First-principles data

Crystal & Symmetry & Functional & Free-carrier plasma frequency [eV] & Root-mean-square Fermi velocity [×10⁵ m/s] & ρ0λ product [×10⁻¹⁶ Ω m²] & Minimum plasma energy ħω_p [eV] & Maximum plasma frequency [eV] & Best-axis ρλ [×10⁻¹⁶ Ω m²] \\
\hline
Hf-Cu-Au compound HfCuAu₂ & Pmmn & DFT (r2SCAN) & 4.98 & 6.34 & 13.3 & 4.27 & 5.97 & 9.36 \\
CaLaY2Sb4 & P2/m & r2SCAN+rVV10 & 2.70 & 4.65 & 34.4 & 2.40 & 2.84 & 31.3 \\
cobalt palladium selenide CoPdSe₄ & P2₁/c & DFT (r2SCAN) & 2.68 & 3.42 & 26.0 & 2.49 & 2.85 & 23.2 \\
Zr-Pd compound Zr₅Pd & P4/mmm & DFT (r2SCAN) & 4.06 & 3.60 & 11.5 & 2.83 & 4.55 & 9.31 \\